DFT results

r2SCAN run on a-InGaZnO4 at a low density of 5.53 g/cm³, O atom (bonded to 1 Ga and 2 Zn; 1.88 Å from the defect) at an O vacancy holding two H (charge +2; as one H on metal and a hydroxyl; the missing O was bonded to 4 In; nearest metals In at 2.3 Å, In at 2.3 Å, In at 2.3 Å, In at 2.6 Å and Ga at 3.6 Å) (remark: not checked against measurements; a learned potential made the glass; without the cell's charged background, about 0.2 eV higher per unit of positive charge; with the core hole its sign may differ) finished: initial-state O 1s core-level shift (CLS) from the mean O binding energy in the defect-free film = -0.07 eV, initial-state contribution to the O 1s binding energy shift, referenced to the same atom with no defect present = 0.56 eV